Simulation summary

compound, symmetry, system, theory, "n-type Seebeck coefficient S (10¹⁹ cm⁻³, 300 K, AMSET) [uV/K]", "AMSET-calculated power factor (PF) at 300 K, maximised over electron concentration [μW/(cm K²)]", "peak n-type thermoelectric power factor S²σ at 300 K along the most favorable axis, from AMSET [μW/(cm K²)]", "best-to-worst-axis S²σ ratio at 300 K from AMSET, at the electron concentration that maximizes the best-axis S²σ", maximum figure of merit zT under electron doping at 300 K using an assumed lattice thermal conductivity
ZnCu2GeTe2S2, "P1, no. 1", "temperature: 300, bands: hse06, carriers: electrons, doping: 19", "AMSET without the carriers' screening of phonons (r²SCAN's bands fitted to HSE06's, with spin-orbit coupling)", -236, 17.1, 19.2, 1.3, 0.42
Zn2GeS4, "I-4, no. 82", "temperature: 300, bands: hse06, carriers: electrons, doping: 19", "AMSET without the carriers' screening of phonons (r²SCAN's bands fitted to HSE06's, with spin-orbit coupling)", -139, 2.5, 2.7, 1.2, 0.07